Simulation summary

Bi₂CoAlO₆ (R3, No. 146); HSE06; calculated lowest direct bandgap 3.233 eV
HfGeTi2Se8 (Pmm2); r2SCAN; calculated bandgap energy 0.00 eV
LaScO₃ (R3̄c, No. 167); PBE; reciprocal of the direction-averaged inverse hole effective mass 0.849 m_0
NbWMo₂S₈ (Pmm2, No. 25), -1% [010] uniaxial strain; GFN1-xTB (tight binding); calculated bandgap energy 0.00 eV